Computed values

## NaMoO₂(AsO₄) (Pca2₁, No. 29)
DFT-r2SCAN results
n(O 2p) per atom summed over filled states: 4.8
VBM-referenced center of mass of the occupied O 2p partial DOS: -2.20 eV

## AgRuO₄ (P1̄, No. 2)
DFT-r2SCAN results
n(Ag 4d) per atom summed over filled states: 9.6
VBM-referenced center of mass of the occupied Ag 4d partial DOS: -2.59 eV
n(Ru 4d) per atom summed over filled states: 5.6
VBM-referenced center of mass of the occupied Ru 4d partial DOS: -4.72 eV
n(O 2p) per atom summed over filled states: 4.6
VBM-referenced center of mass of the occupied O 2p partial DOS: -4.38 eV

## BeSiAsP (Cc, No. 9)
r²SCAN shifted to the HSE06 gap results
calculated energy difference ΔE (absorption onset minus band gap): 1.27 eV
threshold energy for direct absorption of 10 per micrometer: 3.66 eV
linear absorption coefficient (direct transitions, 589 nm): 0.0070 per μm
maximum theoretical PV efficiency for a 0.5-micrometer-thick absorber (direct absorption only): 3.1 %

## Tl₂GaTiBr₆ (P1̄, No. 2)
r²SCAN+U+rVV10 results
atomic volume: 31.4 Å3/atom

## ThPaSbN₂ (I4mm, No. 107)
r²SCAN shifted to the HSE06 gap with spin–orbit coupling results
static refractive index n(0): 4.37
optical dielectric constant: 19.1
n at 589 nm: 3.94
Δn(λ → ∞): 0.907
birefringence at 589 nm: 0.267
threshold energy for direct absorption of 1 per micrometer: 0.50 eV

## PdCuAl2 (Fm-3m)
DFT-r2SCAN results
ħω_p: 7.64 eV
vF,rms: 12.3 ×10⁵ m/s
λ × ρ0: 10.4 ×10⁻¹⁶ Ω m²

## ordered SrIn₁.₅Ga₂Al₀.₅ (P4̄m2, No. 115)
DFT-r2SCAN results
real dielectric function ε1(633 nm): 0.17
optical dielectric constant (imaginary part, 633 nm): 29

## Ca₃AgAl₃Ge₂ (P6̄2m, No. 189)
DFT-r2SCAN results
unscreened Drude plasma energy: 2.66 eV
lowest unscreened intraband plasma energy over electric-field directions: 2.58 eV
lowest plasmon frequency: 13.91 eV
fraction of incident sunlight absorbed by an opaque specimen: 45 %
luminous transmittance of a 10 nm thick film: 16 %
spectral width of the indefinite-permittivity range: 0.00 eV

## Sr2PdGa10 (I4/mmm)
DFT-r2SCAN results
atomic volume: 20.0 Å3/atom

## Ti₄Ir₃Pd (Pmma, No. 51)
DFT-r2SCAN results
CIE 1976 lightness: 77
CIE a*: 2
CIELAB b*: 2
CIELAB chroma: 3

## Sr₂PdPtIn₄ (Amm2, No. 38)
DFT-r2SCAN results
bulk modulus B: 56 GPa

## Zr₁₀RhSb₅ (I422, No. 97)
DFT-r2SCAN results
real dielectric function ε1(633 nm): -2.5
optical dielectric constant (imaginary part, 633 nm): 14